First-principles data

Task: estimate the r²SCAN+rVV10 result for a ferroelectric Pca2_1 ZrO₂(111) film sandwiched between N-terminated MoN(0001) electrodes under short-circuit conditions (6 cation planes thick, NiAs-type MoN strained to fit the film, abrupt single-domain model, polarization counted from cubic fluorite, at the interface that the polarization points toward) (remark: not checked against measurements; an electrode reconstructed; the film became distorted at an interface).
Answer: density of atomic contacts across the interface between film-side Zr and electrode-side Mo 15.3 per nm², shortest distance from a film zirconium atom to an electrode molybdenum atom 3.41 Å and average Zr(film)–Mo(electrode) bond length 3.72 Å